Computed values

With r2SCAN+rVV10 shifted to the HSE06 gap, we obtain for rhombohedral zinc dinitrate (space group R3) a refractive index at long wavelengths of 1.76, an electronic permittivity of 3.10, a refractive index at 589 nm of 1.79, a birefringence at long wavelengths of 0.389, a birefringence at 589 nm of 0.421 and a Abbe number of 32.
With r2SCAN shifted to the HSE06 gap, we obtain for orthorhombic ZrIn<sub>2</sub>F<sub>11</sub> (space group Ibam) a refractive index at long wavelengths of 1.59, an electronic permittivity of 2.54, a refractive index at 589 nm of 1.65, a birefringence at long wavelengths of 0.274, a birefringence at 589 nm of 0.377 and a Abbe number of 10.
Calculations on monoclinic ReCaO<sub>4</sub>Cl (space group C2/m) with r2SCAN shifted to the HSE06 gap yield a refractive index at long wavelengths of 1.77, an electronic permittivity of 3.12, a refractive index at 589 nm of 1.81, a birefringence at long wavelengths of 0.007, a birefringence at 589 nm of 0.008 and a Abbe number of 27.
Calculations on CaCu3Ga2Ta2O12 (space group Pn-3) with r2SCAN shifted to the HSE06 gap yield a refractive index at long wavelengths of 2.09, an electronic permittivity of 4.38, a refractive index at 589 nm of 2.14, a Abbe number of 30, an onset of direct absorption at 1 per μm of 3.84 eV and a computed onset above band gap of 0.01 eV.
Calculations on monoclinic MoV<sub>2</sub>O<sub>8</sub> (space group C2/m) with r2SCAN shifted to the HSE06 gap yield a refractive index at long wavelengths of 2.68, an electronic permittivity of 7.18, a refractive index at 589 nm of 3.04, a birefringence at long wavelengths of 0.121, a birefringence at 589 nm of 0.248 and an onset of direct absorption at 1 per μm of 1.87 eV.
With r2SCAN shifted to the HSE06 gap, we obtain for orthorhombic RhAlSe<sub>3</sub> (space group Pnma) a refractive index at long wavelengths of 2.88, an electronic permittivity of 8.28, a refractive index at 589 nm of 3.38, a birefringence at long wavelengths of 0.212, a birefringence at 589 nm of 0.263 and an onset of direct absorption at 1 per μm of 2.35 eV.
With r2SCAN+rVV10 shifted to the HSE06 gap, we obtain for triclinic SnCs<sub>3</sub>PSe<sub>7</sub> (space group P-1) a refractive index at long wavelengths of 2.25, an electronic permittivity of 5.05, a refractive index at 589 nm of 2.44, a birefringence at long wavelengths of 0.212, a birefringence at 589 nm of 0.299 and an onset of direct absorption at 1 per μm of 2.51 eV.
Calculations on tetragonal MoLa<sub>2</sub>O<sub>5</sub> (space group I4/m) with r2SCAN+U shifted to the HSE06 gap yield a refractive index at long wavelengths of 2.42, an electronic permittivity of 5.83, a refractive index at 589 nm of 2.66, a birefringence at long wavelengths of 0.370, a birefringence at 589 nm of 0.773 and an onset of direct absorption at 1 per μm of 1.75 eV.
With r2SCAN+rVV10 shifted to the HSE06 gap, we obtain for C₇H₅AgN₂ (space group P2₁/c) a refractive index at long wavelengths of 1.95, an electronic permittivity of 3.80, a refractive index at 589 nm of 2.02, a birefringence at long wavelengths of 0.172, a birefringence at 589 nm of 0.186 and a Abbe number of 20.
With r2SCAN shifted to the HSE06 gap, we obtain for monoclinic Ga<sub>2</sub>Cu<sub>2</sub>SeS<sub>3</sub> (space group C2) a refractive index at long wavelengths of 2.64, an electronic permittivity of 6.97, a refractive index at 589 nm of 2.97, a birefringence at long wavelengths of 0.027, a birefringence at 589 nm of 0.066 and an onset of direct absorption at 1 per μm of 2.05 eV.
With r2SCAN shifted to the HSE06 gap, we obtain for MgSnTeO6 (space group P-31c) a refractive index at long wavelengths of 1.93, an electronic permittivity of 3.73, a refractive index at 589 nm of 1.97, a birefringence at long wavelengths of 0.039, a birefringence at 589 nm of 0.032 and a Abbe number of 28.
With r2SCAN shifted to the HSE06 gap + spin-orbit coupling, we obtain for orthorhombic Bi<sub>2</sub>HfCs<sub>2</sub> (space group Ibam) a refractive index at long wavelengths of 2.86, an electronic permittivity of 8.18, a refractive index at 589 nm of 2.64, a birefringence at long wavelengths of 0.995, a birefringence at 589 nm of 0.404 and an onset of direct absorption at 1 per μm of 0.75 eV.
With r2SCAN+U shifted to the HSE06 gap, we obtain for cubic Mn<sub>3</sub>CaRb<sub>4</sub>F<sub>12</sub> (space group Im-3m) a refractive index at long wavelengths of 1.49, an electronic permittivity of 2.21, a refractive index at 589 nm of 1.50, a Abbe number of 83, an onset of direct absorption at 1 per μm of 6.70 eV and a computed onset above band gap of 1.35 eV.
With r2SCAN+rVV10 shifted to the HSE06 gap, we obtain for RbInOSe (space group Pmc21) a refractive index at long wavelengths of 1.97, an electronic permittivity of 3.88, a refractive index at 589 nm of 2.08, a birefringence at long wavelengths of 0.205, a birefringence at 589 nm of 0.274 and an onset of direct absorption at 1 per μm of 2.84 eV.
Calculations on monoclinic Pb<sub>3</sub>Te<sub>2</sub>Cl<sub>2</sub> (space group C2/m) with r2SCAN+rVV10 shifted to the HSE06 gap yield a refractive index at long wavelengths of 3.09, an electronic permittivity of 9.55, a refractive index at 589 nm of 4.12, a birefringence at long wavelengths of 0.708, a birefringence at 589 nm of 2.072 and an onset of direct absorption at 1 per μm of 1.81 eV.
With r2SCAN shifted to the HSE06 gap + spin-orbit coupling, we obtain for Cs3Pb2F7 (space group I4/mmm) a refractive index at long wavelengths of 1.67, an electronic permittivity of 2.80, a refractive index at 589 nm of 1.72, a birefringence at long wavelengths of 0.009, a birefringence at 589 nm of 0.017 and a Abbe number of 20.